Computed values

formula	space group	case	theory	remark	result
bare GaAs(110)	-	C atom (bonded to 3 H and Al; C-Al 1.95 Å) of intact adsorbed AlMe2Cl, coverage 0.74 per nm²	HSE06 ΔSCF on r²SCAN+rVV10 geometries	its lab check passed, but had no case like this	C 1s core-level binding energy (CLBE, from the surface's pre-adsorption vacuum level, aligned to one measured peak) 288.21 eV
cubic C	#227	Si on a lattice site next to S on a lattice site (SiC–SC), charge -1, spin 1/2, about Cs symmetry, nucleus: C with 4 C at 1.51 to 1.55 Å, 5.3 Å from the atom with the most spin, mean of 2 alike	r²SCAN on HSE06 geometries	in a test radical the isotropic part was over 25% off the all-electron value	¹³C isotropic hyperfine parameter a_iso 22.1 MHz; b(¹³C) (where A∥ = a + 2b) 1.05 MHz
amorphous InGaZnO4	-	O atom (neighbours In at 2.06 Å (which has 4 O), In at 2.07 Å (4 O), In at 2.17 Å (6 O); 2.48 Å from the defect) at an O vacancy (charge +2; the missing O was bonded to 3 In; nearest metals In at 2.1 Å, In at 2.2 Å, In at 2.4 Å, Ga at 3.2 Å and In at 3.3 Å)	r²SCAN ΔSCF	not checked against measurements; a learned potential made the glass; without the cell's charged background, about 0.2 eV higher per unit of positive charge	O 1s core-level binding energy shift relative to the O average in the defect-free film 0.22 eV
single Mg adatom at a close-packed step of Pt(100)	-	-	RPBE	the same calculation in r2SCAN+rVV10 missed its lab check on metal adatoms	adsorption energy at the step foot, relative to the free atom (negative = bound) -3.443 eV
bixbyite Y2O3	-	O self-interstitial next to an O self-interstitial (O_i–O_i), charge -1, spin 1/2, about C1 symmetry, nucleus: O with 4 Y at 2.22 to 2.29 Å, 2.78 Å from the atom with the most spin	HSE06	this charge is never the stable one	¹⁷O principal hyperfine coupling constant (smallest in magnitude) -0.28 MHz; ¹⁷O A-tensor eigenvalue of intermediate magnitude -0.31 MHz; largest-magnitude principal value of the ¹⁷O hyperfine tensor -14.9 MHz; core correction A1c to the ¹⁷O Fermi-contact hyperfine coupling 3.93 MHz
bare (111)-oriented rhodium surface	-	C atom (in CH3; bonded to 3 H, and to 2 Rh of the surface) of the adsorbed product of the step OMe* → O* + CH3* (earlier: OMe is adsorbed alone), adsorbate coverage of 1.01 per nm²	RPBE ΔSCF on r²SCAN+rVV10 geometries	the product may have lower forms	C 1s binding energy (referenced to the Fermi level, calibrated to one measured line) 283.53 eV
amorphous SiO2 with 4.1 OH groups/nm²	-	F atom (in a molecule with no bond to the surface; bonded to Si; accepting an H bond from O) of intact adsorbed SiMe3F, adsorbate coverage of 0.69 per nm²	HSE06 ΔSCF on r²SCAN+rVV10 geometries	not checked against measurements; one small patch, and a learned potential made the glass; the surface is metastable, as it has a lower form	core-level F 1s binding-energy shift (relative to F bonded to Si in gaseous SiMe3F) -0.18 eV
O vacancy with added N near the interface of orthorhombic Hf0.5Zr0.5O2(100) on amorphous SiO2	-	in orthorhombic Hf0.5Zr0.5O2, 0.3 Å from interface 1	HISS	one site in one model; shallow levels aren't counted; the passivant doesn't stay bonded at the defect; includes a wider rearrangement of the stack; a more oxidized form may be more stable; its depth differs with its charge	most stable charge state for EF at the valence band maximum of orthorhombic Hf0.5Zr0.5O2 5 e
bulk diffusion of F in Ru	-	-	PBEsol	the same calculation in r2SCAN missed its lab check	F interstitial migration energy barrier 0.45 eV
amorphous In-Ga-Zn-O (In:Ga:Zn = 1:2:1)	-	O atom (bonded to 1 In and 2 Ga; 3.14 Å from the defect) at an O vacancy (charge 0; the missing O was bonded to 1 In, 1 Ga and 1 Zn; nearest metals Ga at 1.7 Å, In at 1.8 Å, Zn at 1.9 Å, Ga at 3.7 Å and In at 4.0 Å)	LAK on r²SCAN geometries	such values missed their lab check; a learned potential made the glass	¹⁷O quadrupolar coupling constant C_Q 4.44 MHz
the reaction TiI4* → TiI3* + I* on Al-terminated Al3Ti(110) precovered with 3.6 CH3CH(CH2)CH3 per nm²	-	1.4 nm² cell	r²SCAN+rVV10//rev-vdW-DF2	the same calculation in rev-vdW-DF2 missed its lab check on clean surfaces' barriers; it binds differently on the clean surface	change in transition-state energy from the clean surface, with both energies relative to the gas 2.50 eV
vapor-phase oxidative addition (OA) step Rh(CH2CHCH2)(CO) + HF → RhH(CH2CHCH2)F(CO)	-	-	transition-state theory with Eckart tunneling on ωB97M-V//ωB97X-D3(BJ)	this method missed its lab check on rates; may be far slower at low pressure	log₁₀[k∞(100 °C)/(cm³ molec⁻¹ s⁻¹)] -18.5; log₁₀[k∞(200 °C)/(cm³ molec⁻¹ s⁻¹)] -17.4; log₁₀[k∞(300 °C)/(cm³ molec⁻¹ s⁻¹)] -16.6; log₁₀[k∞(400 °C)/(cm³ molec⁻¹ s⁻¹)] -16.1
gas-phase protolysis Ta((CH3)3CN)(N(CH3)2)3 + CH3CH(CH3)OH → Ta(CH3CH(CH3)O)((CH3)3CN)(N(CH3)2)2 + HN(CH3)2	-	-	PBE0-D3(BJ)//ωB97X-D3(BJ)	the same calculation in ωB97M-V missed its lab check on activation energies	activation enthalpy at 298 K relative to the separated reactants on the singlet surface -31.9 kJ/mol
bare Co(0001) facet	-	reaction Ti(NMe2)4 → Ti(NMe2)3* + NMe2* (dissociative adsorption), 0.84 nm² simulation cell	rev-vdW-DF2//r²SCAN+rVV10	r2SCAN+rVV10 missed its lab check on barriers; crowded by its periodic images	activation energy with respect to the adsorbed reactant 0.47 eV; ETS relative to separated reactants -1.30 eV; activation energy of the reverse reaction 0.38 eV; overall barrier height, largest energy difference between any state and a later, higher one 0.47 eV
Cl on O's site in amorphous In-Ga oxide (In:Ga = 3:1)	-	at an O site originally bonded to In at 2.15 Å, In at 2.16 Å, In at 2.17 Å, In at 2.21 Å	HSE06 (relaxed in HSE06)	a learned potential made the glass; not checked against measurements; one site in one model; one of its charges may have a lower form; includes a lasting rearrangement of the glass	(+1/-1) CTL below the CBM -1.12 eV
substitutional Pd at the Ni site 3.3 Å below the Ni/Si-terminated NiSi(010) surface	-	lattice constants ordered b < a < c	rev-vdW-DF2	-	signed vertical distance of Pd above the clean slab's top atoms -3.28 Å; off-site displacement of Pd 0.05 Å; nearest Pd–Si separation 2.36 Å; nearest Pd–Ni separation 2.68 Å; partial charge on Pd from Bader analysis -0.89 e; maximum displacement of the host atoms 0.14 Å
bilayer of GaSe-type GaInS2 (S-Ga-In-S from the bottom) on ZrS2 in AbC BaaB stacking	-	stacking sequence read from the bottom up, capital letters denote anions, lattice-matched by strain	HSE06-D3(BJ) on r²SCAN+rVV10 geometries	not checked against measurements	Δφ (electrostatic potential in vacuum, above minus below) -471.6 mV
amorphous In-Ga oxide (In:Ga = 1:1)	-	In atom (bonded to 5 O; 2.44 Å from the defect) at an O vacancy with one H 3.7 Å away (charge -1; as H on metal; the missing O was bonded to 1 In and 2 Ga; the metals nearest to the vacant site are In at 1.5 Å, In at 2.0 Å, In at 2.4 Å, In at 3.3 Å and Ga at 3.3 Å)	r2SCAN	such values missed their lab check, which had only other elements; a learned potential made the glass; it may ionize in a larger cell; metals trap two of the electrons, and in HSE06 such forms are almost never as stable as charge +1	QCC C_Q for In-115 368 MHz; ηQ 0.58
protonolysis reaction HfCl2F2(g) + HF(g) → HfClF3(g) + HCl(g)	-	-	transition-state theory with Eckart tunneling on PW6B95-D3(BJ)//ωB97X-D3(BJ)	the same calculation in ωB97M-V missed its lab check on rates; overstated, as the saddle lies below the reactants	log₁₀[k∞(100 °C)/(cm³ molec⁻¹ s⁻¹)] -12.7; log₁₀[k∞(200 °C)/(cm³ molec⁻¹ s⁻¹)] -12.7; log₁₀[k∞(300 °C)/(cm³ molec⁻¹ s⁻¹)] -12.7; log₁₀[k∞(400 °C)/(cm³ molec⁻¹ s⁻¹)] -12.7
reaction SiH3CH3* → CH3* + SiH3* on Ni-terminated δ-Ni2Si(100) (axes b < a < c) precovered with 2.9 PF3 per nm²	-	periodic surface cell of 1.05 square nanometres	rev-vdW-DF2	this method missed its lab check on clean surfaces' barriers; the layer rearranges into a higher form than its reference, and a lower one may exist; the barrier may be too high, as the path starts above the reactants' lowest state	reverse barrier referenced to the products adsorbed separately 1.30 eV
the gas-phase protolysis Ru(acac)2(CO)2 + HCl → Ru(acac)Cl(CO)2 + Hacac	-	Hacac: acetylacetone (enol), acac: acetylacetonate	ωB97X-D3(BJ)	-	newly formed Ru–Cl bond distance in product 1 2.31 Å; Mayer bond order between the newly bonded Ru and Cl atoms in the first product 1.01; q_Hirshfeld(Ru) in product 1 0.46 e; d(H–O) of the new bond in the second product 1.01 Å; Mayer bond order (MBO) of the newly formed H–O bond in the second product 0.86
Si–C bond cleavage by aqueous HF2⁻ in the low-k organosilicate cluster model Si(OH)3-CH3	-	2 additional explicit water molecules, 1 M etchant, direct pathway without an adduct, not the lowest path found	PBE0-D3(BJ)/SMD//B3LYP-D4	this method missed its lab check	largest free energy barrier at 25 °C measured from the reactants or any preceding minimum 164.0 kJ/mol
amorphous Ga-Zn oxide (Ga:Zn = 1:5)	-	Zn atom (bonded to 4 O; 3.51 Å from the defect) at interstitial H (charge +1; as a hydroxyl; nearest metals Zn at 2.4 Å, Zn at 2.4 Å, Zn at 2.5 Å, Zn at 2.6 Å and Zn at 2.8 Å)	HSE06 on r²SCAN geometries	such values missed their lab check; a learned potential made the glass; includes a lasting rearrangement of the glass	C_Q (e²qQ/h) of ⁶⁷Zn -23.5 MHz
bare (10-10) surface of AlN	-	ordered monolayer of the phosphonic acid C7H9O3P (R-PO(OH)2 → RPO3H* + H*, R = benzyl, H* on a surface anion)	BEEF-vdW on rev-vdW-DF2 geometries	not checked against measurements; a small difference, which magnifies errors; at one density or more, protons moved, so the layer isn't quite the equation's product	grafting energy per additional molecule between grafting densities of 2.59 and 3.24 nm⁻² (negative = favourable) -6.7 eV